Q: What does LAK on r2SCAN geometries give for GaN (P63mc) with Be on 1.39% of the Ga sites (6.1×10²⁰ cm⁻³) (periodic array of neutral dopants, at the undoped r2SCAN lattice, no spin-orbit coupling) (remark: the same calculation in HSE06 missed its lab check)?
A: The computed Δ(EC − EV) of the pristine host with the same density p of jellium-compensated holes is 0.014 eV, the optical gap widening in a charged cell of the undoped host with as many holes and a uniform negative background is 0.184 eV, the conductivity effective mass of the undoped host with an equal hole concentration in jellium is 1.49 m₀ and the unscreened plasmon energy of the undoped host at matched hole density in a homogeneous neutralizing background is 0.750 eV.

Task: estimate the HSE06//r2SCAN+rVV10 result for the reaction OH(surface) + HBr(g) → Br(surface) + H2O(g) on rearranged variant of OH/a-InGaZnO4 after 6.9 Br-for-OH substitutions per nm² (cell area 1.16 nm²) (remark: not checked against measurements; a rebuilt layer, which a real surface needn't reach; one patch of a glass that a learned potential made).
Answer: mean energy change of the reaction on going from zero to this coverage -0.49 eV and mean differential reaction energy over the coverage step from 5.2 per nm² to this coverage -0.08 eV

Q: What does LDA on r2SCAN+rVV10 geometries give for a short-circuited WN(0001)/Hf0.5Zr0.5O2(111)/WN(0001) capacitor with a polar Pca2_1 film and W-terminated electrodes (6-cation-layer film, cation-ordered, WN electrodes (NiAs structure) strained to the film's lattice, monodomain, sharp interfaces, polarization referenced to the cubic fluorite phase) (remark: the same calculation in HSE06 missed its lab check)?
A: The conduction-band offset from the electrode Fermi level (P away from the interface) is 1.09 eV, the conduction-band offset from the electrode Fermi level (P toward the interface) is 1.66 eV, the Φp (P pointing away from the interface) is 2.86 eV and the hole Schottky barrier height with polarization pointing toward the interface is 2.29 eV.

Q: What does rev-vdW-DF2 give for the reaction Ir(cyclo[CCH2CH2CHCHCH2CH2CH])* → Ir* + cyclo[CCH2CH2CHCHCH2CH2CH]* on Ir(111) precovered with 3.9 C per nm² (A = 1.03 nm²) (remark: this method missed its lab check on clean surfaces' barriers; the layer rearranges into a higher form than its reference, and a lower one may exist; the search may have missed a lower arrangement of the layer; a lower path may have been missed; DFT didn't follow the whole path)?
A: The reaction barrier measured from the adsorbed reactant is 2.23 eV and the activation barrier for the back reaction starting from separately adsorbed products is 0.70 eV.